Simulation summary

formula & space group & functional & N(EF) [per eV per atom] \\
\hline
ordered Hf0.25Zr0.75W2 & R3m, #160 & DFT-r2SCAN & 0.40 \\
Hf4ScZn5 & P4/mmm, #123 & DFT-r2SCAN & 0.47 \\
LaNi2Zn4 & P42/mnm, #136 & DFT-r2SCAN & 0.45 \\
CuGa5Mg & P4/mmm, #123 & DFT-r2SCAN & 0.32 \\
LaCu2Sn2 & C2/m & DFT-r2SCAN & 0.28 \\
CaNiSi2Zn & I-4m2, #119 & DFT-r2SCAN & 0.34 \\
AlCo9V2 & P4/mmm, #123 & DFT-r2SCAN & 0.86 \\
Nb3AlC2 & P63/mmc & DFT-r2SCAN & 0.24 \\
Hf2PdZn3 & Fmmm, #69 & DFT-r2SCAN & 0.73 \\
IrNi4Zr & F-43m, #216 & DFT-r2SCAN & 0.69 \\
Cr2Mn5N2 & C2/m, #12 & DFT-r2SCAN & 0.54 \\
Cu6SnZn2 & C2/m, #12 & DFT-r2SCAN & 0.25 \\
Ge4Rh6Sm & P-6m2, #187 & DFT-r2SCAN & 0.35 \\
MoPd5Au2 & I4/mmm & DFT-r2SCAN & 0.62 \\
Fe3Ni4Zn & Pmmm, #47 & DFT-r2SCAN & 0.54 \\
CaBi2IrO8 & Cmmm & DFT-r2SCAN & 0.11 \\
Ce4O10Pa & I4/mmm, #139 & DFT-r2SCAN & 0.60 \\
Ba2Au & P-3m1 & r2SCAN+rVV10 & 0.83 \\
Sr3CaMg8 & R3m & DFT-r2SCAN & 0.75 \\
CuNbNi & P6/mmm, #191 & DFT-r2SCAN & 0.80 \\
LaCu2Zn & R3m & DFT-r2SCAN & 0.82 \\
Au3InSn & P21/m, #11 & DFT-r2SCAN & 0.35 \\
CaMg4Zn2 & Cmmm & DFT-r2SCAN & 0.44 \\
Ta4NbIr5 & P4/mmm & DFT-r2SCAN & 0.70 \\
Au5InTe & P4/mmm, #123 & DFT-r2SCAN & 0.34 \\
Ba6Br3ClP2 & C2/m, #12 & r2SCAN+rVV10 & 0.36 \\
Au3C3Nb2Ta4 & C2/c, #15 & DFT-r2SCAN & 0.49 \\
Au6InZn8 & R-3, #148 & DFT-r2SCAN & 0.30 \\
HgK6O2 & P-31m, #162 & r2SCAN+rVV10 & 0.36 \\
PdSiTi & P21/m, #11 & DFT-r2SCAN & 0.37 \\
Co2Mg9Y6 & Pnnm, #58 & DFT-r2SCAN & 0.73 \\
La2PtRh3 & R-3m, #166 & DFT-r2SCAN & 0.57 \\